Within rev-vdW-DF2, CH3NH2 adsorbed on Si-terminated tetragonal MoSi2(112) (remark: this method missed its lab check on binding energies) is found to have a harmonic free energy of adsorption at 10 Pa (200 °C) of 0.01 eV, a harmonic free energy of adsorption at 10 Pa (300 °C) of 0.25 eV and a harmonic free energy of adsorption at 10 Pa (400 °C) of 0.49 eV.
Within RPBE//rev-vdW-DF2, adsorbed AlF3 on Al/Ni-terminated NiAl(110) (remark: the same calculation in rev-vdW-DF2 missed its lab check on binding energies) is found to have a harmonic free energy of adsorption at 10 Pa (200 °C) of 0.06 eV, a harmonic free energy of adsorption at 10 Pa (300 °C) of 0.32 eV and a harmonic free energy of adsorption at 10 Pa (400 °C) of 0.57 eV.
Within optB88-vdW//rev-vdW-DF2, I atom adsorbed on the Si-terminated CoSi2(111) surface (remark: the same calculation in rev-vdW-DF2 missed its lab check on binding energies) is found to have a harmonic free energy of adsorption at 10 Pa (200 °C) of -1.48 eV, a harmonic free energy of adsorption at 10 Pa (300 °C) of -1.28 eV and a harmonic free energy of adsorption at 10 Pa (400 °C) of -1.08 eV.
(CH3)3CNH2_ads on rhodium (111) was studied in r2SCAN+rVV10//rev-vdW-DF2 (remark: the same calculation in rev-vdW-DF2 missed its lab check on binding energies; the slab's lower magnetic state isn't used), where its harmonic free energy of adsorption at 10 Pa (200 °C) equals -0.37 eV, its harmonic free energy of adsorption at 10 Pa (300 °C) equals -0.11 eV and its harmonic free energy of adsorption at 10 Pa (400 °C) equals 0.15 eV.